DFT results

## intermediate in the aqueous cleavage of the P-O bond of PO(OH)2-OPO(OH)2 (a cluster model of phosphosilicate glass) by OH⁻, 3 further explicit waters, etchant at 1 mol/L, dissociative path; at this point: with the bond broken and nothing in its place
ωB97M-V/SMD//B3LYP-D4 results
intrinsic atomic orbital charge on the central P: 2.17 e
intrinsic atomic orbital charge on the leaving O: -0.88 e